Calculations on W2La3Li3O12 (P1) with DD-r²SCANH with spin-orbit coupling yield a minimum direct energy gap less the fundamental gap with the dielectric-dependent hybrid DD-r²SCANH of 0.02 eV. Calculations on Y2CaSe4 (I-42d) with DD-r²SCANH with spin-orbit coupling yield a minimum direct energy gap less the fundamental gap with the dielectric-dependent hybrid DD-r²SCANH of 0.00 eV. Calculations on MgTl2Se2 (P-4m2) with DD-r²SCANH with spin-orbit coupling yield a minimum direct energy gap less the fundamental gap with the dielectric-dependent hybrid DD-r²SCANH of 0.81 eV. Calculations on Li2CdTiO4 (I-42m) with DD-r²SCANH with spin-orbit coupling yield a minimum direct energy gap less the fundamental gap with the dielectric-dependent hybrid DD-r²SCANH of 0.82 eV. Calculations on CsHg(CO3)F (P-6) with DD-r²SCANH with spin-orbit coupling yield a minimum direct energy gap less the fundamental gap with the dielectric-dependent hybrid DD-r²SCANH of 1.17 eV. Calculations on Ra2LaTaO6 (C2/m) with DD-r²SCANH with spin-orbit coupling yield a minimum direct energy gap less the fundamental gap with the dielectric-dependent hybrid DD-r²SCANH of 0.06 eV. With DD-r²SCANH with spin-orbit coupling, we obtain for dilead silicate (Pb2SiO4) (Cm) a minimum direct energy gap less the fundamental gap with the dielectric-dependent hybrid DD-r²SCANH of 0.02 eV. Calculations on SrBeF4 (P21/c) with DD-r²SCANH with spin-orbit coupling yield a minimum direct energy gap less the fundamental gap with the dielectric-dependent hybrid DD-r²SCANH of 0.01 eV.